Simulation summary

According to r²SCAN, the recoil ejection of SiH3 from the surface of initially bare Si(111), with adatoms and rest atoms (2×2), then modified (added H: 15.6 per nm²) (kick along the outward normal to the group SiH3 as a whole, which has 1 Si-Si bond to the surface and whose Si lies 0.73 Å below the highest atom, 1.54 nm² cell at 0 K) (remark: Bader's method divides the host's own bonds unreliably) has a q(Si) of the kicked atom (Bader partitioning, before recoil) of 1.89 e and an average Bader charge on the bonded Si neighbours prior to recoil of 0.62 e.